Computed values

Formula & Symmetry & Functional & Result \\
\hline
monoclinic NbBi2Sb & Cm, #8 & r²SCAN+rVV10 & net magnetic moment 0.0 μB per atom \\
trigonal MnTi2Se6 & P-31m, #162 & r²SCAN+rVV10 & density 5.25 g/cm³; energy above competing phases 21 meV/atom; cohesive energy 4.36 eV/atom; states at Fermi level 0.18 per eV per atom \\